Simulation summary

## OH-terminated α-cristobalite SiO₂(101) with 4.9 OH nm⁻² as single silanols, reaction O-H* + SiH2(NMe2)2 → O-SiH2(NMe2)* + HNMe2 (first ligand exchange), calculated in a cell of 1.63 square nanometers
HSE06-D3(BJ)//r2SCAN+rVV10 with a CCSD(T) cluster correction results
remark: r2SCAN+rVV10 missed its lab check on barriers; other bonds change too; the saddle may be that of another motion
reaction barrier measured from an intermediate: 0.59 eV
E(TS) − E(separated reactants): -0.64 eV
reverse barrier from an intermediate: 1.35 eV
overall ΔE‡ including the desorption step (greatest rise from any state to any that follows it): 1.00 eV

## CuCl(110) surface, ligand transfer Cl* + Hdmae → dmae* + HCl (dmae = 2-dimethylaminoethoxide), which hands dmae to a top Cu atom (originally bonded to 3 Cl), simulation cell with a 1.60 nm² cross-section parallel to the surface
rev-vdW-DF2//r2SCAN+rVV10 results
remark: r2SCAN+rVV10 missed its lab check on barriers; a bond has opened before the start, over an unknown barrier; a lower path may exist; other bonds change too; the saddle may be that of another motion; the whole slab distorted, so it may not be the real surface
intrinsic barrier from the adsorbed state: 1.70 eV

## bare monoclinic ZrO2(-111), ligand transfer O* + SiF4 → O-SiF3* + F*, which hands F to a top Zr atom (originally bonded to 6 O), 1.33 nm² cell
RPBE//r2SCAN+rVV10 results
remark: not checked against measurements; a higher saddle may lie on the way; the saddle covers only a later part of the step
intrinsic barrier from the adsorbed state: -0.02 eV
energy of the TS referenced to the separated reactants: -0.48 eV

## amorphous SiOCN with 11% H (modelled as Si40O40N18C10H14), reaction Si-O + HBr → Si-Br + H-O of one molecule with one Si-O bond, at the bond with the lowest transition state found
r2SCAN+rVV10 results
remark: barely checked against measurements; the glass is a bond-switching model; probably about 0.2 eV too low, to judge by coupled cluster on molecules
barrier height from the molecule's lowest-energy configuration adjacent to the bond: 0.89 eV

## β-Si3N4(0001) with 6.0 NH2 and 6.0 NH per nm², etch step (*N)2(*NH)SiF + HF(g) → (*N)2SiF2···*NH2 (HF adding across the Si-N back bond (to *NH), with a neighbouring group of the surface as the proton's relay), 1.50 nm² cell
ωB97M-V//r2SCAN+rVV10 with a CCSD(T) cluster correction results
remark: r2SCAN+rVV10 missed its lab check on barriers; a higher saddle may lie on the way; other bonds change too
intrinsic barrier from the adsorbed state: 1.49 eV
energy of the TS referenced to the separated reactants: 0.85 eV

## vitreous La₂Si₂O₇, reaction Si-O + HCl → Si-Cl + H-O of one molecule with one Si-O bond, at one typical 1.69 Å bond of the attacked SiO4 unit, leaving O shared by 2 Si and 1 La, its other bonds at 90° and 135° to this one
rev-vdW-DF2 on r2SCAN+rVV10 geometries results
remark: barely checked against measurements; a learned potential made the glass; other bonds change too; probably about 0.2 eV too low, to judge by coupled cluster on molecules; the search is unsure in glasses with a metal; the highest of 3 saddles; includes the molecule's move from another atom, where it may react more easily; leaves out any barrier to the bond's final parting
barrier height from the molecule's lowest-energy configuration adjacent to the bond: 0.13 eV

## fluorinated alpha-Al₂O₃(0001), 10.2 F/nm², ligand transfer F* + Ga(NMe2)3 → NMe2* + GaF(NMe2)2, which hands NMe2 to a top Al atom (originally bonded to 2 O and 2 F), simulation cell with a 1.37 nm² cross-section parallel to the surface
ωB97M-V//r2SCAN+rVV10 results
remark: r2SCAN+rVV10 missed its lab check on barriers; a higher saddle may lie on the way; a lower path may exist; the saddle may be that of another motion; the starting site has a lower form
intrinsic barrier from the adsorbed state: 1.64 eV
energy of the TS referenced to the separated reactants: -0.79 eV
E_a,rev (from the adsorbed products): 1.10 eV
E_a,overall (largest rise from any state to a later one, incl. desorption): 2.46 eV

## H-terminated Si₀.₅Ge₀.₅(100)-(2×1) with one H per dimer atom, etch step H2O2(g) → H2O (near the surface, with no covalent bond to it) + O (on a further Ge and its neighbour Ge), with the surface's Ge-Ge and Ge-Ge parted (the first reaction of H2O2 near the Ge-Ge back bond of (*Ge)(*Si)(*SiH)GeH), near the site: one Ge that starts bonded to Si at 2.38, Ge at 2.44, Ge at 2.44 and Ge at 2.46 Å, 1.22 nm² cell
HSE06-D3(BJ)//r2SCAN+rVV10 results
remark: r2SCAN+rVV10 missed its lab check on barriers; another bond may react more easily; one random arrangement of the alloy
ΔE‡ relative to the adsorbed reactants: 1.17 eV
ΔE‡ measured from the separated reactants: 0.92 eV
backward activation energy E_a,b: 2.10 eV
overall reaction barrier, taken as the greatest climb from any state to one after it: 1.17 eV

## clean GaAs(110), reaction MeOH → OMe* + H* (dissociative adsorption), cell cross-section 1.35 nm² parallel to the surface
ωB97M-V//r2SCAN+rVV10 results
remark: r2SCAN+rVV10 missed its lab check on barriers
forward reaction barrier from the adsorbed state: 1.71 eV
apparent barrier referenced to separated reactants: 0.69 eV
ΔE‡_rev: 0.75 eV

## bare Si₀.₅Ge₀.₅(001)-2×1 surface, epitaxially strained to silicon (−2.0%), reaction S (adatom) + Si (top layer) → S (top layer) + Si (adatom) (an adatom's exchange into the top layer), cell cross-section 2.36 nm² parallel to the surface
rev-vdW-DF2//r2SCAN+rVV10 results
remark: not checked against measurements; its electronic state is in doubt; one random arrangement of the alloy
activation energy E_a: 1.43 eV
ΔE‡_rev: 1.11 eV

## clean InP(110), etch step (*Br)(*P)InBr2 → the surface without it + InBr3(g) (InBr3 leaving; once the site has reacted with 3 Br2), simulation cell with a 1.47 nm² cross-section parallel to the surface
ωB97M-V//r2SCAN+rVV10 results
remark: not checked against measurements; it's only for a move to another site; the saddle may be that of another motion
energy barrier: 0.55 eV
reverse barrier from an intermediate: 1.31 eV
E_a,overall (largest rise from any state to a later one, incl. desorption): 2.31 eV

## H-terminated Si(100)-(2×1) (one H per dimer atom), etch step (*Si)2(*SiH)Si• + CHF3(g) → (*Si)2(*SiH)SiF + CHF2(g) (the dangling bond taking F from CHF3), computational cell spanning 1.18 nm² in the surface plane
HSE06-D3(BJ)//r2SCAN+rVV10 results
remark: this method missed its lab check on barriers; semilocal DFT tends to lower or remove radicals' barriers
ΔE‡ relative to the adsorbed reactants: 1.44 eV
ΔE‡ measured from the separated reactants: 1.28 eV
reverse barrier height measured from the adsorbed product state: 1.65 eV
effective activation energy E_a,eff (largest rise from any state to any subsequent state, desorption included): 1.44 eV